DFT results

Q: What does HSE give for the P_In defect in non-crystalline In40O60 (⟨…⟩ over sites) (remark: this method failed its lab check; a learned potential made the glass; only 1 of 6 sites gave a value)?
A: The trap depth Ec − Et (+2/0) is -0.72 eV.